rock-salt SrO, [001]–[110] shear strain: +1.2% by WC → strain-induced change in total energy 0.412 meV/atom, tangential stress 0.658 GPa